Computed values

A substitutional tellurium impurity in diamond (carbon) (q = -1, S = 1/2, Te displaced from the lattice site) was studied in DFT-HSE06 (remark: from a small supercell, whose images affect the defect strongly), where its closest Te···C contact distance among C atoms adjacent to Te or to its site before relaxation equals 1.97 Å, its Te–C stretching force constant for the nearest C among the neighbors of Te and of its initial site equals 21.4 eV/Å², its Te–C distance for the 2nd nearest C atom among the neighbors of Te and of its initial site equals 1.99 Å, its Te–C bond-stretching force constant k (2nd closest C among the neighbours of Te and of its original site) equals 18.5 eV/Å², its distance r(Te–C) to the 3rd–4th nearest C (counting atoms neighbouring Te or its initial position) equals 2.01 Å and its k_stretch(Te–C) for the 3rd–4th closest C to Te among those adjacent to it or to its initial site equals 18.0 eV/Å².
polar orthorhombic (Pca21) ZrO₂ with Bi on 6.25% of the cation sites and compensating vacancies on 1.56% of the O sites (zero stress, one Zr₃₀Bi₂O₆₃ SQS supercell, coherent switching, oxygen moving across the cation planes, Pbcm pathway) was studied in r2SCAN+rVV10 (remark: not checked against measurements), where its polarization reversal barrier equals 126.7 meV per formula unit, its ΔE(reversed − initial), same dopant site occupancy equals 1.3 meV per formula unit and its Psp (half the switching charge along c) equals 66.3 μC/cm2.